Simulation summary

1. PbGeBr6 in R-3: rev-vdW-DF2 density 4.92 g/cm³, energy above competing phases 142 meV/atom